Simulation summary

Ca2Nb3O8 (space group C2/m), neutral O vacancy (next to 2 Nb), 26-atom cell, from the pure elements by HSE (remark: doubtful: it includes the strain energy of another functional's geometry) → E_f 5.60 eV
tetragonal Zr4WZn3 intermetallic (space group P4/mmm), (110)-oriented surface, 4.7 Å film by HSEsol → work function Φ 4.01 eV
hexagonal KSrSb (potassium strontium antimonide) (space group P6_3/mmc), (10-10)-oriented surface, 10.0 Å film by r2SCAN+SOC (remark: doubtful: it includes the strain energy of another functional's geometry) → surface formation energy 0.91 J/m^2
monoclinic Ba4In2O (barium indium oxide) (space group P2_1/m), point defect In(Ba) (q = 0) (site 1 of 3), 28-atom cell, from the pure elements by GGA-PBEsol → E_f 1.33 eV
orthorhombic MgCdZn2Se4 (magnesium cadmium zinc selenide) (space group Pmm2), point defect Zn(Cd) (q = 0), 32-atom cell by r2SCAN+D4 → theoretical widest gap in the density of states around EF 1.873 eV, theoretical ε(lowest unoccupied) − ε(highest occupied) 1.873 eV
orthorhombic Mo2S2TeSe (space group Imm2) by PET-MAD-S 1.6 (machine-learned potential) → Hill shear modulus 15.72 GPa, E_VRH 43.27 GPa, Γ-point frequency of the computational cell's topmost phonon branch 403.9 cm-1, νH 0.377, vL (polycrystal) 3.602 km/s, transverse elastic wave velocity in the polycrystal 1.603 km/s
monoclinic SnGe5SeTe5 (space group Pm), point defect Ga(Sn), 1 in 4 by r²SCAN → substitution energy E_sub 0.14 eV
tetragonal Co2ZrSi2 (cobalt zirconium silicide) (space group I4/mmm) by WC+SOC → density of states within about 0.4 eV of the Fermi energy 0.583 states/eV per atom
tetragonal AgAl3 intermetallic (space group P4/nmm), (100)-oriented surface, 10.1 Å film by r²SCAN → work function Φ 4.21 eV
TiMoCo6 (space group P4/mmm), neutral Ti-on-Co antisite (next to 8 Co and 4 Ti), 32-atom cell by GGA-PBEsol → mean outward relaxation of the nearest neighbours around the defect 0.055 Å, largest atomic shift in the host crystal 0.141 Å
trigonal Au6GeBi2 (space group P-3m1), (0001)-oriented surface, 12.3 Å film by GGA-PBEsol → average nearest-neighbor distance 2.666 Å, distance between the top and bottom atomic planes of the slab 9.246 Å, shortest interatomic distance d_min 2.525 Å
SnPtO4 (space group P2/m), neutral Sn vacancy, 24-atom cell by HSE (remark: doubtful) → net spin magnetic moment per cell 4 Bohr magnetons
orthorhombic RuSbP (space group Pmn2_1), (100)-oriented surface, 12.1 Å film by GGA-PBEsol → surface formation energy 1.53 J/m^2
tetragonal In2PbF4 (indium lead fluoride) (space group I4/mmm) by HSE → theoretical bandgap energy 1.21 eV
Nb3Co4Ge4 (space group Immm) by HSE → theoretical bandgap energy 0.00 eV
rhombohedral Cd3Sn3WO12 (cadmium tin tungsten oxide) (space group R3), point defect Va(Sn) (q = 0), 38-atom cell, from the pure elements by BEEF-vdW (remark: doubtful: it includes the strain energy of another functional's geometry) → E_f 9.76 eV
monoclinic Ti2Al5 intermetallic (space group C2/m), (100)-oriented surface, 11.3 Å film by HSE → theoretical bandgap energy 0.00 eV
FePt4Ni4 (space group I4/mmm) by MACE-MPA-0 (machine-learned potential) → Hill shear modulus 89.34 GPa, E_VRH 236.8 GPa, elastic stiffness coefficient c11 346.1 GPa, elastic stiffness coefficient c12 141.0 GPa, elastic stiffness coefficient c13 187.5 GPa, elastic stiffness coefficient c33 310.3 GPa
monoclinic Sc6SiSe3S2 (space group C2/m) by GGA-PBEsol → density of states within about 0.4 eV of the Fermi energy 0.441 states/eV per atom, Hill shear modulus 56.47 GPa, E_VRH 140.8 GPa, νH 0.247, vL (polycrystal) 6.176 km/s, transverse elastic wave velocity in the polycrystal 3.582 km/s
rhombohedral BaRhF6 (barium rhodium fluoride) (space group R-3m) by r2SCAN+SOC (remark: doubtful: the cell's symmetry or starting geometry may have kept it from a lower structure) → density of states within about 0.4 eV of the Fermi energy 0.467 states/eV per atom
trigonal Cs2SrMnBr6 (cesium strontium manganese bromide) (space group P-3m1), point defect Mn(i) (q = 0), 30-atom cell, from the pure elements by r2SCAN+rVV10 (remark: doubtful: it includes the strain energy of another functional's geometry) → E_f 2.63 eV
TiCo6Al5 (space group Cmmm), (010) surface, 18.1 Å film by HSE12 → work function Φ 4.82 eV
SrPb2Te3 (space group C2/m) by HSE → a-axis lattice constant 4.656 Å, unit-cell parameter b 6.571 Å, lattice parameter c 14.01 Å, mass density 6.857 g/cm^3, average nearest-neighbor distance 3.269 Å, average bond length from Te to its 6 closest atoms 3.293 Å
triclinic In3AlSb4 (indium aluminum antimonide) (space group P-1), point defect Va(Sb) (q = 0) (next to 2 Al and 4 In), 32-atom cell by GGA-PBEsol → density of states within about 0.4 eV of the Fermi energy 0.497 states/eV per atom